Computed values

1. atomic O adsorbed on Ru(10-15) precovered with 1.2 dmbd per nm², 1.69 nm² cell, dmbd: 2,3-dimethylbutadiene: optB88-vdW//rev-vdW-DF2 (remark: the same calculation in rev-vdW-DF2 missed its lab check on clean surfaces) formation energy (against H2O(g) and H2(g)) -0.92 eV
2. an O vacancy in amorphous In-Si oxide (In:Si = 5:1), mean over sites, Fermi level at the conduction band minimum, against ½O2: r2SCAN meta-GGA (remark: a learned potential made the glass; not checked against measurements) formation energy (charge +2) 2.59 eV
3. Al(Me-amd) adsorbed on Al-terminated NiAl(100), Me-amd: N,N'-dimethylacetamidinate: optB88-vdW//rev-vdW-DF2 (remark: the same calculation in rev-vdW-DF2 missed its lab check) formation energy (against Al(s), CH4(g), NH3(g) and H2(g)) 1.18 eV
4. SiH2I* on Si-terminated TaSi2(10-12) precovered with 11.8 Si*/nm², 1.53 nm² cell: rev-vdW-DF2 (remark: this method missed its lab check on clean surfaces) formation energy (against SiH4(g), HI(g) and H2(g)) -1.71 eV, change in adsorption energy from the clean surface (positive if weaker) 0.06 eV
5. SiF2CH3 adsorbed on silicon-terminated ZrSi2(021) (lattice axes c < a < b): RPBE//rev-vdW-DF2 (remark: the same calculation in rev-vdW-DF2 missed its lab check) formation energy (against CH4(g), SiH4(g), HF(g) and H2(g)) -2.36 eV
6. an O vacancy near the interface of amorphous SiO2 on β-Ga2O3(-201), 3.8 Å into the β-Ga2O3 from interface 2, at a site bonded to 3 Ga, Fermi level at the VBM of β-Ga2O3, against O2 molecules: HSE06 hybrid DFT (remark: one site in one model; not checked against measurements) formation energy (charge +2) -1.37 eV, formation energy (charge +1) 1.69 eV, formation energy (charge 0) 4.01 eV
7. oxygen vacancy near the interface of (0001)-oriented GaN with HfO2, 1.9 Å into the amorphous HfO2 from interface 2, the N face, (000-1), of GaN against HfO2, at a site bonded to 2 Hf, Fermi level at the VBM of GaN, against O2 molecules: r2SCAN meta-GGA (remark: one site in one model; not checked against measurements) formation energy (charge +1) 3.38 eV, formation energy (charge 0) 6.17 eV, formation energy (charge -1) 8.98 eV, formation energy (charge -2) 12.24 eV
8. SiH3* on Si-precovered Mo(321), 5.4 Si nm⁻², 1.11 nm² cell: rev-vdW-DF2 (remark: this method missed its lab check on clean surfaces; an adsorbed state may be short-lived) formation energy (against SiH4(g) and H2(g)) -1.90 eV, change in adsorption energy from the clean surface (positive if weaker) 0.54 eV
9. RhO on the (100) surface of rhodium: rev-vdW-DF2 (remark: this method missed its lab check) formation energy (against Rh(s), H2O(g) and H2(g)) 1.20 eV
10. Zr(CH3)Cp2Cl adsorbed on Al-terminated D023-ZrAl3(110): RPBE//rev-vdW-DF2 (remark: the same calculation in rev-vdW-DF2 missed its lab check) formation energy (against Zr(s), CH4(g), HCl(g) and H2(g)) 10.45 eV
11. interstitial H atom in the vicinity of the a-HfO2/a-SiO2 interface, 0.1 Å into the amorphous HfO2 from interface 1, bonded to 1 O at charge +1, bonded to 1 Si at charge -1, Fermi level at the VBM of amorphous HfO2, against H2 molecules: HSE06 hybrid DFT (remark: one site in one model; includes a wider rearrangement of the stack; not converged with the cell's size; not checked against measurements) formation energy (charge -1) 4.30 eV
12. interstitial O near the interface of amorphous La2O3 on amorphous SiO2, 4.8 Å into the amorphous SiO2 from interface 2, bonded to 1 O + 1 Si at charge 0, bonded to 2 Si at charge -2, Fermi level at the VBM of amorphous La2O3, against O2 molecules: r2SCAN meta-GGA (remark: one site in one model; includes a wider rearrangement of the stack; the defect moves or rebonds away from this site; not converged with the cell's size; its depth differs with its charge; not checked against measurements) formation energy (charge -2) 1.19 eV